First-principles data

Compound	Case	Functional	Remark	Result
N-terminated rock-salt TaN(111) / hcp Ru(0001) junction	bottom layer named first, 3:4 surface-cell coincidence, residual strain ≤ 0.2%, close-packed rows at 30° to those of the preceding crystal	r2SCAN meta-GGA	an idealized interface; a layer is distorted or partly rebuilt	interlayer spacing (between the lower TaN and the upper Ru) 2.84 Å; minimum N–Ru separation between the underlying TaN and the overlying Ru 3.28 angstrom
hcp Ti(0001) / Al-terminated θ-CuAl2(110) junction	stack given from the bottom up, 3/1 in-plane cell matching, maximum strain 3%, parallel close-packed rows	r2SCAN meta-GGA	an idealized interface; a layer is distorted or partly rebuilt	interlayer distance, lower Ti to upper CuAl2 0.96 angstrom